DFT results

Formula & Space group & Functional & Atomic volume [Å3/atom] \\
\hline
NaTaI6 & No. 12 & r2SCAN+D3(BJ) & 38.9 \\
TaGa2O4 & Imma & PBEsol & 13.8 \\